Calculations on K on Ge's site in rutile GeO2 in P42/mnm with DD-RSH-CAM (remark: the host's gap may be too wide) yield a (+3/+2) thermodynamic transition level above the valence band edge of 1.09 eV, a (+3/+2) thermodynamic transition level below the conduction band edge of 4.10 eV, a (+2/-1) thermodynamic transition level above the valence band edge of 1.81 eV and a (+2/-1) thermodynamic transition level below the conduction band edge of 3.38 eV.
Calculations on Rh at the Hf position in ordered Hf0.5Zr0.5O2 in Pc (total magnetic moment 2 μB for q = +1 and 1 μB for q = 0) with DD-r²SCAN (remark: the host also self-traps holes; such values missed their lab check) yield a vertical emission energy for radiative hole capture at charge state 0 of 0.48 eV and a vertical excitation energy from the VBM to the defect level, initial charge state +1 of 2.45 eV.
With ωB97X-D3(BJ), we obtain for gaseous Hf(Si(CH3)(OSiH3)2)(CH3)Cp2 a μ of 3.70 D.
Calculations on gaseous Sn(OH)(iPr-amd) (name: (N,N'-diisopropylacetamidinato)(hydroxo)tin) with binary-encounter-Bethe (BEB) theory on Hartree-Fock orbitals with an ωB97M-V threshold (remark: not checked against measurements) yield a total electron impact ionisation cross-section at 8 eV of 0.0514 Å², a total electron impact ionisation cross-section at 10 eV of 0.834 Å², a total electron impact ionisation cross-section at 12 eV of 1.73 Å², a total electron impact ionisation cross-section at 15 eV of 3.98 Å², a total electron impact ionisation cross-section at 20 eV of 10.0 Å² and a total electron impact ionisation cross-section at 30 eV of 19.3 Å².
Calculations on the reaction Ti(N(CH3)2)3(Cp)* → Ti(CH3NCH2)(N(CH3)2)2(Cp)* + H* on Si-terminated C54-TiSi2(111) precovered with 17.6 Ti per nm² (1.82 nm² cell) with rev-vdW-DF2 (remark: this method missed its lab check on clean surfaces' barriers; the program warned about an electronic state; it binds differently on the clean surface) yield a change in apparent activation energy relative to the clean surface, both measured from the gas phase of -3.17 eV.
With HSE06 on r²SCAN+rVV10 geometries, we obtain for P21/c HfO2 with 6.25% of the cations replaced by Sc, charge-balanced by O vacancies at 1.56% site concentration (Hf30Sc2O63 SQS supercell, one configuration, matched to the polar phase's (001) plane at -1% biaxial strain, own lowest-energy orientation) (remark: not checked against measurements) a highest occupied electronic level measured from that of the polar Pca2_1 film, with energies lined up at the anions of -0.10 eV and a ΔE_C relative to the polar Pca21 film (aligned at the anions) of 0.12 eV.
Calculations on an O atom (bonded to 1 In, 1 Ga and 1 Zn; 2.11 Å from the defect) at interstitial H (charge +1; as a hydroxyl; nearest metals Ga at 2.5 Å, In at 2.5 Å, Ga at 2.8 Å, Zn at 2.9 Å and In at 2.9 Å) in amorphous mixed oxide of indium, gallium and zinc in the atomic proportions 2:1:3 with r2SCAN (remark: such values missed their lab check; a learned potential made the glass) yield a ¹⁷O C_Q of 4.58 MHz and an asymmetry η_Q of the quadrupole coupling tensor of 0.73.
With r2SCAN, we obtain for cation-deficient wurtzite AlN with 2.08% of cation sites vacant to compensate O on 6.25% of anion sites ((0001) film at +1% biaxial strain, Al47N45O3 cell, uniform polarization reversal through the layered hexagonal structure) a P_s = ΔP/2 along the c axis of 125.9 μC/cm2.
With r²SCAN on HSE06 geometries, we obtain for Mg at the In position complexed with Ge at the In position in bixbyite indium oxide in Ia-3 (charge +1, spin 1/2, on the In site with 6 O at a mean 2.18 Å and the In site with 6 O at a mean 2.19 Å, about C1 symmetry, nucleus: In with 6 O at 2.11 to 2.29 Å, 2.29 Å from the atom with the most spin) (remark: a lower, rearranged state exists) a ¹¹⁵In nuclear quadrupole coupling constant of 163 MHz and a net unpaired spin inside the atomic Voronoi polyhedron of -0.005 electrons.
Calculations on the gas-phase protolysis ZrCl4 + (CH3)2NNH2 → Zr(CH3N(CH3)NH)Cl3 + HCl with PBE0-D3(BJ)//ωB97X-D3(BJ) (remark: the same calculation in ωB97M-V missed its lab check on transition metals' reaction enthalpies) yield a ΔH_r(T = 298 K) of 10.2 kJ mol⁻¹.
With r²SCAN ΔSCF on HSE06 geometries, we obtain for an O atom (bonded to 1 H at 0.97 Å, 1 Al at 1.80 Å and 1 Hf at 2.15 Å; bonded to the added H; 0.5 Å into the amorphous HfO2 from the interface) at an O vacancy with added H (charge +3; 1.2 Å into the amorphous HfO2 from the interface) in a stack of amorphous HfO2 on amorphous Al2O3 (remark: atoms' shifts narrowly missed their lab check; one small model of the interface; includes a wider rearrangement of the stack; atoms move off their sites; the passivant doesn't stay bonded at the defect) an O 1s chemical shift relative to the same atom in the absence of the defect of 1.92 eV.
With ωB97M-V//ωB97X-D3(BJ), we obtain for gaseous V(OH)(OEt)3 (name: triethoxo(hydroxo)vanadium) an energy change on structural relaxation of the cation after vertical ionization of -0.79 eV and an energy change on structural relaxation of the anion after vertical electron attachment of -0.88 eV.
With RPBE//r²SCAN+rVV10, we obtain for the reaction Hf(C2H5)2* + F* + C2H6(g) → Hf(C2H5)3* + HF(g) at a top Hf atom (originally bonded to 6 F) on amorphous HfOF2 (surface area of 1.39 nm² per cell) (remark: not checked against measurements; one site of one small amorphous model) a reaction energy ΔE for taking up the ligand of 2.84 eV.
Calculations on the aqueous cleavage of the Si-N bond of Si(OPO(OH)2)(OH)2-NHSiH3 (a cluster model of nitride in phosphoric acid) by two HF (3 additional explicit water molecules, 1 M preassociated etchant, alternative associative pathway, not the lowest path found) with ωB97M-V/SMD//B3LYP-D4 (remark: this method missed its lab check; ωB97M-V's Si-N barriers are far below those from measured etch rates) yield a free energy of activation ΔG_act (25 °C, max. rise from reactants or any prior minimum) of 30.8 kJ mol⁻¹.
Calculations on an O vacancy near the interface of amorphous Al2O3 on monolayer MoS2 (1.5 Å into the amorphous Al2O3 from interface 1, at a site bonded to 3 Al) with HSE06+D3(BJ) (remark: one site in one model) yield a total spin magnetic moment (q = 0) of 0.00 Bohr magnetons and a smallest Al-Al interatomic distance across the vacant site (charge state 0) of 2.72 Å.
Calculations on the band of the rock of NH2 bonded to Al (mixed with the Al-N stretch of NH2 bonded to Al; the lower in wavenumber of 2 such; 2 modes per cell) at the reacting site before the step N-H* + N-Hf(NH2)3* → (N)2Hf(NH2)2* + NH3 (earlier: HfCl4 binds at N-H and loses Cl as HCl, then NH3 replaces the grafted group's Cl with NH2, releasing HCl (three times)) on saturated AlN(10-10) with one Al–NH2 bond per topmost Al and one N–H bond per topmost N (in-plane cell area of 0.9 nm²) with rev-vdW-DF2 yield an intensity-weighted mean harmonic frequency of 692 cm^-1.
Calculations on a Si atom (in C3H9Si; bonded to 3 C, and to F of the surface) of reacted SiMe3Cl (split into C3H9Si (on F) and Cl (on Ga)) on fluorinated β-Ga2O3(010) with 2.9 terminal F/nm² and 8.7 bridging F/nm² (0.73 nm⁻² coverage) with r²SCAN ΔSCF on r²SCAN+rVV10 geometries (remark: not checked against measurements; the surface is metastable, as it has a lower form; other products may be lower) yield a Si 2p3/2 core-electron binding energy shift (ΔCEBE) from the Si site with 3 C and one Cl as bonded neighbours in an isolated SiMe3Cl molecule of 0.58 eV, an initial-state Si 2p3/2 binding energy shift vs. Si bonded to 3 C and Cl in gas-phase SiMe3Cl of 1.13 eV and a core-hole screening contribution to the silicon 2p3/2 shift relative to Si bonded to 3 C and Cl in gaseous Me3SiCl of -0.55 eV.
With DD-PBE0 on HSE06 geometries, we obtain for Mn at the Ga position complexed with Al at the Ga position in alpha-gallium nitride (charge 0, spin 2, about Cs symmetry, nucleus: Ga with 4 N at 1.94 to 1.97 Å, 3.15 Å from the atom with the most spin, mean of 2 alike) a nuclear quadrupole coupling constant (NQCC) of gallium-69 of 5.14 MHz and a net unpaired spin inside the atomic Voronoi polyhedron of 0.004 electrons.
With transition-state theory with Eckart tunneling on CCSD(T)//ωB97X-D3(BJ), we obtain for the gas-phase abstraction reaction of WO2Cl2 with GeH3 to give WO2Cl and GeH3Cl (remark: not checked against measurements; strong spin-orbit coupling is left out; its basis overbinds saddles with such heavy atoms, so the barrier is probably too low) a log₁₀[k_∞(100 °C)/(cm³ molec⁻¹ s⁻¹)] of -16.6, a log₁₀[k_∞(200 °C)/(cm³ molec⁻¹ s⁻¹)] of -16.0, a log₁₀[k_∞(300 °C)/(cm³ molec⁻¹ s⁻¹)] of -15.5 and a log₁₀[k_∞(400 °C)/(cm³ molec⁻¹ s⁻¹)] of -15.2.
Calculations on a surface Al atom (bonded to 8 Al, and to O of the adsorbate; 0.2 Å above the adsorbate-free surface's top heavy atom; one of 2 alike) beside intact adsorbed RuO4 on bare Al(111) slab (0.91 nm⁻² coverage) with PBEsol ΔSCF on r²SCAN+rVV10 geometries (remark: its lab check passed, but had no case like this; at best metastable, as a reacted form is lower) yield an Al 2p3/2 binding energy (referenced to the Fermi level, calibrated to one measured line) of 72.73 eV and an E_B(Al 2p3/2) − E_B(substrate Al 2p3/2) of 0.09 eV.
Calculations on a Ga atom (bonded to 4 O; 3.34 Å from the defect) at interstitial H (charge -1; as a hydroxyl; nearest metals Ga at 2.3 Å, Ga at 2.5 Å, Ga at 2.6 Å, Ga at 2.7 Å and Ga at 2.7 Å) in amorphous InGaO_x (In/Ga = 1/5) with r2SCAN (remark: such values missed their lab check; a learned potential made the glass; metals trap two of the electrons, and in HSE06 such forms are almost never as stable as charge +1; includes a lasting rearrangement of the glass) yield a ⁷¹Ga quadrupole coupling C_Q (eQV_zz/h) of 16.9 MHz and an asymmetry η_Q of the quadrupole coupling tensor of 0.66.
Calculations on HCOO on CO-precovered Ru(0001) (5.9 CO/nm²) (in-plane cell area 1.02 nm²) with optB88-vdW//rev-vdW-DF2 (remark: the same calculation in rev-vdW-DF2 missed its lab check on clean surfaces) yield a ΔE_f (vs. H2O(g), CH4(g), H2(g)) of 0.53 eV and a change in adsorption energy relative to the clean surface (positive = weaker binding) of -0.01 eV.
Calculations on the second transition state in the aqueous cleavage of the Ge-Ge bond of Ge(OGeH3)(GeH3)2-GeH3 (a cluster model of germanium under its native oxide) by F⁻ (3 further explicit waters, etchant at 1 mol/L, direct path with no adduct; at this point: Ge-O forms and H transfer) with B3LYP-D4/C-PCM yield a Ge-Ge bond distance (bond to the leaving group) of 4.379 Å, an imaginary frequency (absolute value) of 1404 cm^-1, a r(Ge–O, forming) of 2.072 Å and a forming bond–leaving group bond angle of 40 °.
Calculations on a Ge dangling bond (backed by two Ge and one O) near the interface of GeO2 on Ge(001) (0.9 Å into the Ge from interface 1, total charge 0, reaction: among the atoms of Ge-H + HCl, a step that breaks Ge-H and O-H and forms Ge-Cl and H-H) with r²SCAN+rVV10 (remark: one path at one site in one model; not checked against measurements) yield an initial state (IS) energy with the noninteracting neutral passivated defect and HCl gas molecule as the reference of -0.02 eV.